Calculated properties

## α-quartz SiO2 (P3_221), Pt at an interstitial site, charge -1, spin 1/2, about C1 symmetry, nucleus: O with 2 Si at 1.61 to 1.64 Å, 3.12 Å from the atom with the most spin
r2SCAN on HSE06 geometries results
remark: this charge is never the stable one
eQV_zz/h at the ¹⁷O nucleus: -5.27 MHz
Voronoi atomic spin population ρ: 0.040 electrons

## monoclinic HfO2, pair made of Al on the Hf site and F at an interstitial site, charge -1, spin 1/2, about C1 symmetry, nucleus: O with 3 Hf at 2.06 to 2.13 Å, 2.49 Å from the atom with the most spin
DD-PBE0 on HSE06 geometries results
remark: this charge is never the stable one; the sign means little, as η is near 1
eQV_zz/h at the ¹⁷O nucleus: -1.04 MHz